Simulation summary

SG4 gives the (100) facet of AuSn<sub>5</sub>Sb<sub>4</sub> in I4/mmm (6.4 Å film) a work function Φ of 4.3 eV.
GGA-PBEsol predicts that the (010) surface of Sc3Te2S2 in C2/m (9.4 Å film) has a work function Φ of 4.1 eV.